## GePbCSn (R3m)
r2SCAN results
remark: doubtful: it includes the strain energy of another functional's geometry
heat of formation: 0.8 eV atom⁻¹

## CuAsBr₄ (C2/m)
PBE+D3 results
remark: doubtful: it includes the strain energy of another functional's geometry
heat of formation: -0.5 eV atom⁻¹

## BaSrZrTiO₆ (Pmmm)
PBEsol results
heat of formation: -3.3 eV atom⁻¹

## AgInBr4 (P3m1)
LDA results
heat of formation: -0.7 eV atom⁻¹

## CsCdN3O6 (R3)
LDA results
remark: doubtful: it includes the strain energy of another functional's geometry
heat of formation: -1.0 eV atom⁻¹

## SrHgTe₂ (R3̄m)
PBE results
heat of formation: -0.7 eV atom⁻¹

## Nb₂SeC (Imm2)
PBEsol results
heat of formation: -0.5 eV atom⁻¹

## YMo₆S₈ (R3̄)
SevenNet-l3i5 (machine-learned potential) results
heat of formation: -0.9 eV atom⁻¹

## ZrNF (F4̄3m)
rSCAN results
heat of formation: -2.7 eV atom⁻¹

## Sc₂TeSe (R3̄m)
optB88-vdW results
heat of formation: -1.5 eV atom⁻¹

## TlCuSnN₂ (P4̄m2)
PET-OMat-S (machine-learned potential) results
heat of formation: 0.6 eV atom⁻¹

## TaWTe4 (P-6m2)
r2SCAN results
remark: doubtful: it includes the strain energy of another functional's geometry
heat of formation: -0.2 eV atom⁻¹